Au2Ag3 intermetallic (space group Immm) by PBEsol -> electronic density of states near the Fermi level (within about 0.2 eV) 0.259 states/eV per atom
Ca2ZnO3 (space group Immm), neutral Ca-on-Zn antisite, 30-atom cell by HSE06 -> mean outward relaxation of the nearest neighbours around the defect 0.079 Å, largest displacement of a host atom 0.215 Å